## cubic GaAs, interstitial zinc atom, q = +2, no scattering by free electrons or holes
PBEsol (partly with r2SCAN force constants) + T-matrix and Boltzmann transport results
remark: the same calculation in r2SCAN missed its lab check on dopants that give free carriers; the defect's scattering is probably a little low
κ_lat(300 K) at a defect concentration of 1×10¹⁷ cm⁻³: 35.9 W m⁻¹ K⁻¹
lattice thermal conductivity at 300 K for a defect concentration of 1 × 10¹⁸ cm⁻³: 35.4 W m⁻¹ K⁻¹
lattice thermal conductivity at 300 K for a defect concentration of 1 × 10¹⁹ cm⁻³: 32.0 W m⁻¹ K⁻¹
phononic thermal conductivity at 300 K with 1 × 10²⁰ defects per cubic centimeter: 21.1 W m⁻¹ K⁻¹
lattice part of the thermal conductivity at 300 K with 1 × 10²¹ defects per cm³: 9.48 W m⁻¹ K⁻¹